Calculated properties

crystal & symmetry & system & theory & remark & result \\
\hline
GaLiOsW & F$\bar{4}$3m, no. 216 & - & r2SCAN & - & volume per atom 13.8 Å^3/atom \\
MgMnO$_{2}$ & R$\bar{3}$m, no. 166 & - & r2SCAN+U, at 300 K with vibrations & - & vibrationally corrected r²SCAN+U equilibrium volume at room temperature 10.30 Å^3/atom \\
Tl3GeTe3 & R-3 & - & HSE06 & - & calculated minimum vertical gap between the valence and conduction bands 1.01 eV \\
RhTe2 & C2/m & - & r2SCAN, for the best-conducting or the mean polarisation & above a zero of ε1 at 0.69 eV that is too damped to count & lowest plasmon energy for the electric field along the most conductive direction or averaged over directions 18.82 eV \\
Cu$_{2}$O$_{12}$Ta$_{2}$Ti$_{2}$Zn & Pnn2, no. 34 & - & r2SCAN+U & - & volume per atom 10.9 Å^3/atom \\
XeF$_{2}$ (xenon difluoride) & I4/mmm, no. 139 & spin polarization neglected & HSE06+D3 & - & calculated bandgap 4.69 eV \\
FeMn$_{3}$ & Pmmm, no. 47 & - & r2SCAN+DMFT at 600 K with a fixed double counting & - & visible light transmittance of a 10 nm metal film (DMFT) 18 %; paramagnetic gap from the DMFT optics calculation 0.0 eV; DMFT optical spectral weight below 0.5 eV relative to band theory 51 %; α(5000 nm) from DMFT 31.6 per μm; 5000 nm optical reflectivity within DMFT 85 %; solar-weighted absorptance of a smooth, flat surface from dynamical mean-field theory 31 % \\
MoO$_{4}$P & Cmcm, no. 63 & - & r2SCAN+U & - & calculated minimum vertical gap between the valence and conduction bands 3.81 eV; calculated band gap including spin-orbit coupling 3.80 eV \\